| Crystal | Symmetry | System | Functional | Remark | Result |
|---|---|---|---|---|---|
| MnF | P-4m2, no. 115 | - | r²SCAN+U+rVV10 | - | net spin moment 0.0 μB/atom |
| MnCr2O8 | P-3, no. 147 | - | r²SCAN+U+rVV10 | - | crystal density 3.36 g/cm³; ΔE vs. competing phases 99 meV atom⁻¹ |
| MoPdAg2 | P21/m, no. 11 | - | r2SCAN meta-GGA | - | crystal density 10.66 g/cm³; ΔE vs. competing phases 32 meV atom⁻¹; cohesive energy E_c 3.90 eV atom⁻¹; total density of states (TDOS) at E_F 0.36 per eV per atom |
| MgBe3C2 | P63mc | - | r²SCANh | - | calculated E_gap 1.4 eV |
| Er2Al3N5 | Cmc21, no. 36 | - | r2SCAN meta-GGA | 4f moments left out | net spin moment 0.0 μB/atom |
| Ru3Ge | P21/m, no. 11 | - | r2SCAN meta-GGA | - | volume 14 Å^3/atom |
| CuCoVO4 | Cmcm, no. 63 | - | r²SCAN+U+rVV10 | - | K_0 142 GPa |
| ZnGeSiO5 | P21, no. 4 | - | r2SCAN meta-GGA | - | crystal density 3.73 g/cm³; ΔE vs. competing phases 43 meV atom⁻¹; cohesive energy E_c 5.23 eV atom⁻¹ |
| L12 TiCo3 | Pm-3m | - | r2SCAN meta-GGA | - | formation enthalpy -0.2 eV atom⁻¹ |
| NaTaWN4 | Pnma, no. 62 | - | r2SCAN meta-GGA | - | formation enthalpy -0.8 eV atom⁻¹ |
| MgSi2Se5 | C2/m, no. 12 | - | r²SCAN+rVV10 | - | formation enthalpy -0.7 eV atom⁻¹ |
| Al2RuO5 | C2/c, no. 15 | - | r2SCAN meta-GGA | - | calculated E_gap 0.8 eV |
| LaMoO3 | Pnma, no. 62 | - | r²SCAN+U | - | crystal density 6.98 g/cm³; ΔE vs. competing phases -72 meV atom⁻¹ |
| K8Sr8Zr3Ti5Ru8O48 | R3m, no. 160 | - | r2SCAN meta-GGA | - | maximum on-site magnetic moment 1.44 Bohr magnetons; μ_0M 0.00 T; E(lowest non-FM order) − E(FM) -121 meV per magnetic atom |
| Na2MgMn2P2F2 | P-3m1 | - | r2SCAN meta-GGA | - | formation enthalpy -1.5 eV atom⁻¹ |
| GeTcO4 | Cmmm | - | r2SCAN meta-GGA | - | K_0 248 GPa |
| ScHf2N | C2221, no. 20 | - | r2SCAN meta-GGA | - | crystal density 9.83 g/cm³; ΔE vs. competing phases 108 meV atom⁻¹; cohesive energy E_c 6.38 eV atom⁻¹; total density of states (TDOS) at E_F 0.70 per eV per atom |
| Co2GaB | P-6m2, no. 187 | - | r2SCAN meta-GGA | - | net spin moment 0.0 μB/atom |
| HfW2O6 | P21/c, no. 14 | - | r2SCAN meta-GGA | - | crystal density 10.22 g/cm³; ΔE vs. competing phases 36 meV atom⁻¹; cohesive energy E_c 7.00 eV atom⁻¹; total density of states (TDOS) at E_F 0.11 per eV per atom |
| Fe7AlN2 | Fm-3m, no. 225 | - | r2SCAN meta-GGA | - | calculated E_gap 0.0 eV |
| La4Ni3O8 | I4/mmm | - | r²SCAN+U | not an altermagnet | spin polarisation of the current along its most favourable direction 0.00 %; largest altermagnetic band splitting 0.00 eV; average altermagnetic (AM) splitting of opposite-spin bands 0.000 eV |
| Zn4SnO5 | Pca21, no. 29 | - | r²SCAN+rVV10 | - | crystal density 5.79 g/cm³; ΔE vs. competing phases 17 meV atom⁻¹; cohesive energy E_c 4.05 eV atom⁻¹ |
| InGaIrS5 | P2/m, no. 10 | spin-restricted | r²SCAN+rVV10 | - | formation enthalpy -0.6 eV atom⁻¹ |
| CuSi2 | Cmcm | - | PET-MAD, harmonic, on a structure that the potential relaxed and DFT didn't | - | lowest zone-center optical phonon frequency (MLIP, imaginary shown as negative) 16 cm^-1; maximum phonon frequency at Γ from a machine-learned interatomic potential (no NAC) 515 cm^-1; lowest vibrational wavenumber among modes that double the unit cell (machine-learned force field, negative when imaginary) -17 cm^-1; most negative phonon frequency (MLIP, 0 if no imaginary modes) -17 cm^-1; MLIP maximum phonon frequency 515 cm^-1 |